Calculated properties

* the reaction SiClN(CH3)2* → N(CH3)2* + SiCl* on Co/Si-terminated CoSi(100): RPBE//rev-vdW-DF2 intrinsic activation energy of the surface step, from the adsorbed reactant 1.05 eV
* Cl at the coincidence interface of Cu(111) with Ta-terminated trigonal Ta2N(0001), substituting for Cu 3.2 Å from the interface plane, one solute atom per 0.72 nm², matched at 13:9 surface cells, rotated by 13.9°, Ta2N strained by -1.2% and -1.2%: r²SCAN (remark: not checked against measurements; an idealized interface, with no sites tried inside the Ta2N) solute segregation energy, referenced to a substitutional site in bulk Cu (negative values favour segregation) -0.30 eV
* unsupported 4-cation-layer (010) slab cleaved from ferroelectric o-Hf₀.₅Zr₀.₅O₂ (Pca21), polar axis c, Hf and Zr in alternate planes, with 2 H2O taken up on each face per 27 Å² cell: one-shot HSE06 on r²SCAN+rVV10 orbitals and geometries (remark: the same calculation in r2SCAN+rVV10 missed its lab check) surface energy per unit area (mean of both faces, relative to the crystal and free H2O at 0 K) -0.03 J/m², adsorption energy per H₂O relative to the bare film (negative if favorable) -1.526 eV
* H-terminated Si(001)-(2×1), reaction SnH4(g) + H* → SnH3* + H2(g) (exchange with a surface group; the two bonds swap partners) at a surface Ge atom next to Ge, 2.36 nm² cell: r²SCAN+rVV10 (remark: not checked against measurements) adsorption energy of the reactant before it reacts (negative values mean binding) -0.22 eV, reaction energy from separated reactants to separated products -0.65 eV, E(adsorbed products) − E(separated reactants), before desorption -0.69 eV, desorption energy of the gaseous product 0.04 eV